Calculated properties

At the dielectric-dependent r2SCAN hybrid on r2SCAN geometries level, interstitial N at the C core of the 90° Shockley partial in SiC (space group F-43m, No. 216) (Burgers vector 1/6⟨112⟩, line along ⟨110⟩, glide plane (111), core structure: glide set, with the double-period reconstruction, one defect per 12.3 Å of line) (remark: the same calculation in r2SCAN missed its lab check in Si) shows a dislocation binding energy with the Fermi level at the middle of the band gap, positive if attractive, defect charge +1 in the bulk and 0 at the dislocation core of 4.61 eV.